Simulation summary

According to r2SCAN+U, cubic Ra2CoMoO6 [Fm-3m, No. 225] has an energy separation to the next valence band of the same spin of 0.01 eV. At the r²SCAN level, CuMg<sub>9</sub>O<sub>10</sub> [C2/m] shows an energy separation to the next valence band of the same spin of 0.50 eV. At the r2SCAN+U level, Ba<sub>3</sub>Zr<sub>2</sub>MoO<sub>9</sub> [C2/m] shows an energy separation to the next valence band of the same spin of 0.01 eV. According to r2SCAN+U, sodium iron trifluoride [Cmcm] has an energy separation to the next valence band of the same spin of 1.81 eV. According to r2SCAN+U, RbMn(CO<sub>3</sub>)<sub>2</sub> [P-1] has an energy separation to the next valence band of the same spin of 0.37 eV. According to r²SCAN, EuAsO<sub>2</sub>Br [P2<sub>1</sub>/m] has an energy separation to the next valence band of the same spin of 0.00 eV. According to r²SCAN, Na<sub>2</sub>CrF<sub>8</sub> [C2/m] has an energy separation to the next valence band of the same spin of 0.17 eV. According to r2SCAN+U, Sr3BiMnO6 [P21/c] has an energy separation to the next valence band of the same spin of 0.00 eV. At the r2SCAN+rVV10 level, cubic Fr2LiGdAt6 [Fm-3m, No. 225] shows an energy separation to the next valence band of the same spin of 0.00 eV. According to r²SCAN, Fr<sub>2</sub>NaCuF<sub>6</sub> [Fm-3m] has an energy separation to the next valence band of the same spin of 0.00 eV. According to r2SCAN+U, ZnNiSnO<sub>4</sub> [Imma] has an energy separation to the next valence band of the same spin of 0.25 eV. At the r²SCAN level, AgWO4 [P2/c] shows an energy separation to the next valence band of the same spin of 0.00 eV. At the r2SCAN+U level, Ag<sub>2</sub>Co<sub>3</sub>(P<sub>2</sub>O<sub>7</sub>)<sub>2</sub> [P-1] shows an energy separation to the next valence band of the same spin of 0.10 eV. According to r2SCAN+U, CaUTaO<sub>6</sub> [P-31c] has an energy separation to the next valence band of the same spin of 0.00 eV and an energy spacing ΔE between the α- and β-spin valence-band tops of 1.22 eV. According to r2SCAN+U+rVV10, CrNbI<sub>6</sub> [Cm] has an energy separation to the next valence band of the same spin of 0.11 eV. At the r²SCAN level, K<sub>3</sub>Na<sub>2</sub>OsO<sub>6</sub> [C2/m] shows an energy separation to the next valence band of the same spin of 1.35 eV. According to r2SCAN+U, 4H-barium manganite [P6<sub>3</sub>/mmc] has an energy separation to the next valence band of the same spin of 0.12 eV. At the r²SCAN level, Sr<sub>3</sub>Cu<sub>2</sub>O<sub>5</sub> [Immm] shows an energy separation to the next valence band of the same spin of 0.00 eV. According to r2SCAN+U, Li<sub>6</sub>CoCl<sub>8</sub> Suzuki phase has an energy separation to the next valence band of the same spin of 0.15 eV. According to r2SCAN+U, Mg<sub>30</sub>ZnVO<sub>32</sub> [P4/mmm] has an energy separation to the next valence band of the same spin of 0.00 eV and an energy spacing ΔE between the α- and β-spin valence-band tops of 2.84 eV. At the r²SCAN level, β-ytterbium borate shows an energy separation to the next valence band of the same spin of 0.00 eV. At the r2SCAN+U level, Ba<sub>2</sub>Y<sub>2</sub>Mn<sub>4</sub>O<sub>11</sub> [Cmmm] shows an energy separation to the next valence band of the same spin of 0.00 eV. At the r2SCAN+U level, CrTiO<sub>3</sub> [P1] shows an energy separation to the next valence band of the same spin of 0.02 eV. According to r2SCAN+U, 4H-BaMnO<sub>2</sub> has an energy separation to the next valence band of the same spin of 0.00 eV. According to r2SCAN+U, MgMn<sub>4</sub>Si<sub>8</sub>O<sub>22</sub> [P1] has an energy separation to the next valence band of the same spin of 0.40 eV. According to r2SCAN+U, Na<sub>3</sub>Cr<sub>3</sub>TiO<sub>8</sub> [R-3m] has an energy separation to the next valence band of the same spin of 0.11 eV. According to r2SCAN+rVV10, Rb<sub>2</sub>TcBr<sub>5</sub>F [I4mm] has an energy separation to the next valence band of the same spin of 0.01 eV. At the r2SCAN+U+rVV10 level, KAgCoCl<sub>5</sub> [C2/c] shows an energy separation to the next valence band of the same spin of 0.00 eV. At the r2SCAN+U level, MnSb<sub>2</sub>O<sub>6</sub>Te [C2/c] shows an energy separation to the next valence band of the same spin of 0.00 eV. According to r²SCAN, BiMnIn2S6 [P-1] has an energy separation to the next valence band of the same spin of 0.03 eV. At the r²SCAN level, monoclinic Ag2Sc2US6 [C2/m, No. 12] shows an energy separation to the next valence band of the same spin of 0.01 eV. At the r2SCAN+U level, Sr<sub>3</sub>V<sub>2</sub>O<sub>6</sub> [P-1] shows an energy separation to the next valence band of the same spin of 0.04 eV.